First-principles data

## BaCaC2O6 (P2_1/m, No. 11)
HLE17 results
theoretical band gap: 5.7 eV

## Ga4N3P (I-42m, No. 121)
DFT (r2SCAN) results
volume: 13 Å³/atom

## KHBr2 (R-3m, No. 166)
DFT (r2SCAN) results
density: 2.279 g/cm³
mean distance to the nearest neighbour: 2.104 Å
lattice constant a: 5.120 Å
lattice constant c: 19.25 Å
mean distance from the Br site to its first shell of neighbours: 1.698 Å

## Mn3Si (P63/mmc)
PBEsol+DMFT results
remark: not the ground state
largest lasting moment of a d shell in the paramagnet: 1.169 μB
largest instantaneous moment of a d shell: 2.252 μB
mass enhancement of the quasiparticles: 2.624

## AuCd-type MoPt, -2.4% biaxial strain in the (010) plane
hybrid DFT (HSE06) results
remark: without LO-TO splitting
highest zone-center phonon: 255 cm-1

## MoPt2-type WPt2, at 12 GPa
EAM (force field) results
remark: without LO-TO splitting
highest zone-center phonon: 152 cm-1

## ThCr2Si2-type BaRh2As2 (I4/mmm, No. 139)
DFT-PBEsol results
resistivity times mean free path, ρλ (along c): 14.49 10⁻¹⁶ Ω m²

## Zr2TiSSe5 (Cm, No. 8), at 2 GPa
HSE06+D3(BJ) results
theoretical band gap: 0.2 eV